At the DFT-LDA level, Zr2Ag2InSn3 [Fmmm] (remark: doubtful: it includes the strain energy of another functional's geometry) shows an energy of mixing from ZrAgIn2 and ZrAgSn2 in the P4/mmm structure of -6.630 meV/atom.